Task: estimate the r²SCAN result for Ba3La2(CO3)5F2 in C2/m.
Answer: net magnetic moment 0.00 μB/atom

Task: estimate the r²SCAN result for Nb4Ru in R-3m.
Answer: net magnetic moment 0.00 μB/atom

Q: What does r2SCAN+rVV10 give for NiOsSb4 in P2/m (remark: the magnetic order is undecided)?
A: The net magnetic moment is 0.00 μB/atom.

Task: estimate the r²SCAN result for Dy3Ru4U2 in I4/mmm (remark: 4f moments left out).
Answer: net magnetic moment 0.26 μB/atom

Q: What does r2SCAN+rVV10 give for HgSbAs in P3m1?
A: The net magnetic moment is 0.00 μB/atom.

Q: What does r²SCAN give for CaO6Pt3 in Cmmm?
A: The net magnetic moment is 0.00 μB/atom.

Q: What does r²SCAN give for BaGaMg2Si in I4mm?
A: The net magnetic moment is 0.00 μB/atom.

Q: What does r2SCAN+rVV10 give for Ga3Re in P42/mnm?
A: The net magnetic moment is 0.00 μB/atom.